Computed values

Crystal; Space group; Case; Functional; Remark; Result
Al(C2H5)Cl2/RhAl(110) with mixed Al/Rh termination; -; -; detailed balance with unit sticking on optB88-vdW//rev-vdW-DF2; the same calculation in rev-vdW-DF2 missed its lab check on binding energies; "log10 k_des (s⁻¹) at 200 °C -2.7; log10 k_des (s⁻¹) at 300 °C 0.7; log10 k_des (s⁻¹) at 400 °C 3.1"
α-Al2O3(0001) (hydroxylated, bridging OH: 15.3 nm⁻²); -; "band of the bend of OH bonded to two Al (the higher in wavenumber of 2 such; one mode per cell) at the reacting site before the step O-H* + SiH2Cl2 → O-SiH2Cl* + HCl, cell area 1.4 nm²"; GGA-PBEsol; "not checked against measurements; rough, from few k-points"; infrared intensity per cell, sum of the two in-plane polarizations 54 km/mol
bare W(110); -; "reaction [C5H14NSi]* + AlCl3 → Cl* + [C5H14NSi]AlCl2* at a full inhibitor layer of (dimethylamino)trimethylsilane (bound by SiMe3(NMe2) → SiC5H14N* + ½ H2; 2.0 per nm²), 1.48 nm² cell, gas at 10 Pa"; transition-state theory on r²SCAN+rVV10; "not checked against measurements; a higher saddle may lie on the way; from a constrained structure, not a true saddle; with estimated vibrations"; "log10 of the forward prefactor in s⁻¹ at 250 °C, with the adsorbed state as the initial state 13.1; log10 k_fwd (k_fwd in s⁻¹, adsorbed reactant) at 250 °C -3.2"
a-SiO2 with a surface OH coverage of 4.1 per nm²; -; "reaction O-H* + Ru(tmm)(CO)3 → O-Ru(CO)3(tmm·H)* (Ru(tmm)(CO)3 = tricarbonyl(trimethylenemethane)ruthenium) at a full inhibitor layer of 2,2,6,6-tetramethyl-3,5-heptanedione (enol) (bound by Hthd + OH* → C11H19O2* + H2O; 1.4 per nm²), less one molecule per cell,, in-plane cell area 1.45 nm², pressure of the gas 10 Pa"; transition-state theory on rev-vdW-DF2//r²SCAN+rVV10; "not checked against measurements; one patch of a glass that a learned potential made; the product can fall back, so it assumes a further step that takes 1 s; the slab has a lower form; with estimated vibrations"; "log10 of the net rate per site in s⁻¹ at 150 °C, ignoring competing reactions -6.3; log10 of the net rate per site in s⁻¹ at 250 °C, ignoring competing reactions -7.7; log10 of the net rate per site in s⁻¹ at 350 °C, ignoring competing reactions -8.8"
Si; -; Al-Zn pair (AlSi–ZnSi), charge 0, spin 1/2, about Cs symmetry, nucleus: Si with 1 Zn at 2.32 Å and 3 Si at 2.33 to 2.36 Å, 4.06 Å from the atom with the most spin; HSE; the cell is far too small for this state; "integrated spin magnetization in the atom's Voronoi volume 0.001 electrons; atomic s spin population ρs (PAW sphere) -0.001 electrons; integrated d spin density inside the atomic PAW sphere 0.002 electrons"
low-density amorphous structure of InGaZnO4 at 5.53 grams per cubic centimetre; -; "O atom (bonded to 1 In, 1 Ga and 1 Zn; to 1 In, 1 Ga and 2 Zn without the defect; 1.64 Å from the defect) at interstitial H (charge +1; as a hydroxyl; nearest metals Ga at 2.5 Å, In at 2.7 Å, In at 2.7 Å, In at 2.8 Å and Zn at 3.1 Å)"; r²SCAN; "not checked against measurements; a learned potential made the glass; without the cell's charged background, about 0.2 eV higher per unit of positive charge; with the core hole its sign may differ"; "O 1s BE shift (initial state only) vs. mean O BE of the defect-free film 0.42 eV; initial-state O 1s core-level binding energy shift relative to the same atom in the defect-free structure 0.23 eV"
gas-phase reaction Hf(CH3)2Cp2 → Hf(CH3)2Cp + Cp; -; -; PBE0-D3(BJ); not checked against measurements; "molar enthalpy of reaction at 298 K 424.3 kJ mol⁻¹; ΔS_rxn (298 K, 1 bar) 243 J/(mol K)"
gas-phase reaction Rh(hfac)3 → Rh(hfac)2 + hfac; -; hfac: hexafluoroacetylacetonato; PBE0-D3(BJ); -; "d_reactant(Rh-O), leaving ligand 1.987 Å; total WMBO to the leaving ligand 0.84; Q_Bader(L), L = leaving ligand, reactant geometry -0.52 e; unrelaxed electronic dissociation energy 436 kJ mol⁻¹"
bare Ru(0001) versus amorphous HfO2 with 6.7 OH per nm²; -; "initial uptake of (cyclopentadienyl)tris(dimethylamido)hafnium after the inhibitor (dimethylamino)trimethylsilane (100 Pa; a layer with a one-molecule gap in each cell wherever it stays), precursor at 10 Pa"; transition-state theory on r²SCAN+rVV10 (no better than guessing on published processes); "this method missed its lab check on sticking probabilities; first steps on ideal surfaces, not a film's selectivity; one patch of a glass that a learned potential made; this approach missed its lab check on selectivity; uptake on HfO2 is rough"; "log10 of the Ru(0001)/HfO2 uptake rate ratio at 150 °C 7.5; log10 of the Ru(0001)/HfO2 uptake rate ratio at 250 °C 8.2"
clean Ru(0001); -; "surface Ru atom (bonded to H and 9 Ru; level with the adsorbate-free surface's top heavy atom; one of 4 alike) beside reacted SiH2I2 (split into Si (on Ru), 2 × H (on Ru) and 2 × I (on Ru)), coverage = 0.99/nm2"; r²SCAN on r²SCAN+rVV10 geometries; other products may be lower; "ground-state Bader charge of Ru 0.04 e; Bader charge on core-ionised Ru, counting the hole's positive charge -0.25 e"
fragmentation of a free Sb(SiH3) molecule into SiH3⁺ + Sb⁻ by inelastic electron scattering; -; -; B2GP-PLYP-D3(BJ)//ωB97X-D3(BJ); not checked against measurements; thermochemical threshold at 0 K 9.23 eV
diamond-cubic Ge; Fd-3m; interstitial Cu, charge +1; HSE; "rough, as an atom is too loosely held to be harmonic; rough, as it relaxed to another structure than r2SCAN's; that move may be an artifact of one k-point"; "bond-stretching force constant k between Cu and its nearest Ge neighbor 2.8 eV/Å²; bond-stretching force constant between copper and each of its 2nd to 4th closest germanium atoms 2.2 eV/Å²; bond-stretching force constant k between Cu and its 5th through 7th closest Ge atoms 0.8 eV/Å²; bond-stretching force constant k between Cu and its 8th through 10th closest Ge atoms 0.7 eV/Å²"
nonpolar Pbcn phase of Hf0.5Zr0.5O2 with 3.12% cation-site Ta and 1.56% anion-site N substitution; -; zero stress, one Zr16Hf15TaO63N special quasirandom structure (SQS); r²SCAN; not checked against measurements; "pseudocubic short-axis length 4.943 Å; middle pseudocubic lattice parameter 5.223 Å; longest pseudocubic lattice constant 5.732 Å"
initially bare monoclinic ZrO2(-111), after adsorbing 10.5 HBr per nm²; -; 1.33 nm² cell; r²SCAN+rVV10; "a rebuilt layer, which a real surface needn't reach; from a provisional projection"; "average ICOHP of uncleaved zirconium–oxygen back bonds before the surface is modified (raised surface Zr with 2 added Br attached) -5.06 eV; mean ICOHP per surviving Zr–O back bond on the modified surface (lifted surface Zr bonded to 2 of the added Br atoms) -4.09 eV"
the aqueous cleavage of the Si-O bond of Si(OH)-O at a bridgehead of the cage Si(OSiH2O)3SiH (a cluster model of SiO2) by acid hydrolysis with H3O⁺; -; 3 further explicit waters, etchant at 1 mol/L, an alternative to the lowest path found, associative path; PBE0-D3(BJ)/SMD//B3LYP-D4; "this method missed its lab check; probably too high, as the hydronium must stay beside the bond"; Δ‡G at 25 °C (greatest increase from the reactants or any preceding local minimum) 95.1 kJ mol⁻¹
thermal ALD of Mo on Mo(110) from MoH2(EtCp)2, then O2, then CH3OH; -; doses: 10 Pa for 2 s then 100 Pa for 10 s then 100 Pa for 10 s, with 5 s purges; a mean-field microkinetic model on r²SCAN+rVV10//rev-vdW-DF2 (worse than guessing on published processes); "this model missed its lab check; the precursor already loosens a ligand as it lands; the model has no sink for the precursor's carbon, so any that stays limits growth; no sign that the precursor is stable; saturation is unsure, as dense layers rebuild the surface"; high-temperature end of the ALD window for a scan from 50 to 400 °C 250 °C
In-Ga-Zn oxide (amorphous, 3:1:1 metal atomic ratio); -; "17 O atoms (those within 4 Å of the defect) at an O vacancy holding two H (charge 0; as two H on metals; the missing O was bonded to 1 In and 3 Zn; nearest metals Zn at 1.9 Å, Zn at 2.1 Å, In at 2.1 Å, Zn at 2.8 Å and Zn at 3.3 Å)"; r²SCAN; "not checked against measurements; a learned potential made the glass"; mean initial-state O 1s core-level shift (CLS) in binding energy vs. the same atoms without the defect -0.03 eV
gas-phase dissociative ionization e⁻ + AlMeBr → AlBr + CH3⁺ + 2 e⁻; -; -; ωB97M-V//ωB97X-D3(BJ); not checked against measurements; thermochemical threshold at 0 K 11.08 eV
CH_ad → Cad + H_ad on the (111) surface of Ir; -; -; harmonic transition-state theory on r²SCAN+rVV10//rev-vdW-DF2; the same calculation in rev-vdW-DF2 missed its lab check on barriers; "log10 of the forward rate constant in s⁻¹ at 200 °C 3.2; log10 of the forward rate constant in s⁻¹ at 300 °C 4.9; log10 of the forward rate constant in s⁻¹ at 400 °C 6.2; log10 of the reverse rate constant in s⁻¹ at 300 °C, per site at unit coverages 7.2"
gas-phase reaction [Cu(iPr-amd)]2 → 2 Cu(iPr-amd); -; iPr-amd: N,N'-diisopropylacetamidinato; a collision-limit estimate on ωB97M(2)//PBE0-D3(BJ); "not checked against measurements; the functionals disagree widely"; "upper-limit estimate of log10(k∞ / s⁻¹) at T = 200 °C -26.5; upper-limit estimate of log10(k∞ / s⁻¹) at T = 300 °C -18.0; upper-limit estimate of log10(k∞ / s⁻¹) at T = 400 °C -12.1"
gas-phase ion-pair formation e⁻ + SiCl(OEt) → SiCl⁻ + OEt⁺ (rearranged) + e⁻; -; -; r²SCAN-D4//ωB97X-D3(BJ); not checked against measurements; thermochemical threshold at 0 K 9.61 eV
a-HfO2 with a surface OH coverage of 6.7 per nm²; -; "reaction C6H5S* + H* → PhSH at a full inhibitor layer of benzenethiol (bound by PhSH + OH* → C6H5S* + H2O; 4.2 per nm²), 1.19 nm² supercell"; optB88-vdW//r²SCAN+rVV10; "r2SCAN+rVV10 missed its lab check on layers' densities and losses; one patch of a glass that a learned potential made"; "reaction barrier 0.50 eV; energy change of reaction, with the products still adsorbed 0.13 eV; reaction energy with products at infinite separation 1.48 eV; gaseous product desorption energy 1.35 eV"
the gas-phase reaction Be(NEt2)2 → Be(NHEt)(NEt2) + C2H4; -; -; PBE0-D3(BJ); not checked against measurements; "Δ‡H at 298 K (one step) 281.5 kJ mol⁻¹; entropy of activation at 298 K and 1 bar (one step) 2 J/(mol K)"
rutile GeO2; P42/mnm; vacancy of Ge next to a vacancy of O, charge -2; r²SCAN; -; "q_Bader(O) for one atom 2.0 Å from the defect center -1.22 e; O Bader charge averaged over 2 atoms located 2.2 Å from the center of the defect -1.21 e; q_Bader(O) for one atom 2.3 Å from the defect center -1.27 e; q_Bader(Ge) for one atom 2.4 Å from the defect center 2.49 e; q_Bader(Ge) for one atom 2.8 Å from the defect center 2.51 e; O Bader charge averaged over 5 atoms located 2.9 Å from the center of the defect -1.28 e"
TaN(100) (cubic, clean, distorted); -; "C atom (in C3H5O2; bonded to 2 O and C) of reacted EtCOOH (split into C3H5O2 (on Ta) and H (on Ta)), coverage = 0.65/nm2"; PBEsol ΔSCF on r²SCAN+rVV10 geometries; "its lab check passed, but had no case like this; the thin slab distorts; the surface is metastable, as it has a lower form; the slab is probably too thin, so it may be 0.4 eV off; other products may be lower"; C 1s core-level binding energy (CLBE, Fermi-level reference, aligned to one measured peak) 287.54 eV
a 3-layer stack of MoS2 in AbA BaB AbA stacking; -; sites lettered from the bottom, anions in capitals; r²SCAN+rVV10; -; "interplanar spacing across the van der Waals gap between layers 1 and 2 from the bottom 3.118 Å; interplanar spacing across the van der Waals gap between layers 2 and 3 from the bottom 3.118 Å"
an interstitial O2 molecule in amorphous In-Zn oxide (In:Zn = 2:1); -; at a site beside a void where it rests at charge 0 as a triplet O2 molecule, with O bonded to no metal, and O bonded to Zn at 2.27 Å, Zn at 2.45 Å, Fermi level at the conduction band minimum, against O2 gas; r²SCAN; "a learned potential made the glass; not checked against measurements, and a related check on crystals missed; without dispersion; one site in one model"; "energy of formation for charge state 0 0.69 eV; energy of formation for charge state -2 0.57 eV"
CH3C overlayer on Pt(111); -; surface cell area 1.29 nm²; rev-vdW-DF2; -; "E_form per adsorbate (mean, 0.8 nm⁻², reference states CH4(g), H2(g)) 0.78 eV; E_form per adsorbate (mean, 3.1 nm⁻², reference states CH4(g), H2(g)) 0.92 eV; E_form per adsorbate (mean, 4.7 nm⁻², reference states CH4(g), H2(g)) 1.05 eV; E_form per adsorbate (mean, 6.2 nm⁻², reference states CH4(g), H2(g)) 1.24 eV; E_form per adsorbate (mean, 7.8 nm⁻², reference states CH4(g), H2(g)) 1.46 eV; E_form per adsorbate (mean, 8.6 nm⁻², reference states CH4(g), H2(g)) 1.60 eV"
zinc blende GaN with Gd on 50% of the cation sites; -; stress-free, one quasi-random Ga24Gd24N48 cell; r²SCAN; not checked against measurements; a lattice parameter 4.908 Å
amorphous SiC:H dielectric whose H atomic fraction is 42% (represented by Si40C44H60); -; reaction Si-CH3 + H2 → Si-H + CH4 of one molecule with one Si-CH3 bond, at one 1.86 Å bond picked as typical, with the attacked Si bonded to 4 C, and the leaving C to 3 H and 1 Si at angles of 107°, 113° and 114° to the bond, with the molecule beside it, before it reacts; r²SCAN+rVV10; the glass is a bond-switching model; "r(Si_attacked–C_leaving) 1.86 Å; separation between the Si under attack and the incoming molecule's attacking H 5.26 Å; distance between the molecule's attacking and transferred hydrogen atoms 0.75 Å; internuclear distance r from the migrating H to the leaving-group C 5.33 Å"
clean C54-TiSi2(001) with adsorbed BF3; -; adsorbed without dissociation, 0.64/nm²; r²SCAN+rVV10; "the thin slab distorts; the surface is metastable, as it has a lower form"; "length of the shortest adsorbate-to-surface F-Ti bond 2.19 Å; length of the shortest adsorbate-to-surface B-Si bond 2.06 Å; largest adsorption-induced change in B-F bond length 0.179 Å"
cubic Mo3Al; Pm-3n, no. 223; one O atom captured by the Mo monovacancy, O coordination: 1 Al + 3 Mo, incl. E_f of the Mo vacancy, μ_O from O2(g), μ_Mo from elemental Mo; RPBE on rescaled r²SCAN geometries; not checked against measurements; "solution energy without ZPE correction 1.37 eV; energy of dissolution (r2SCAN ZPVE included) 1.39 eV"